Formula; Symmetry; Method; Ionisation energy by G0W0 [eV]; Electron affinity by G0W0 [eV]
gallium orthovanadate (1̄ 1 1) surface; P1̄; G₀W₀@r2SCAN, with the vacuum from r2SCAN; 8.63; 5.27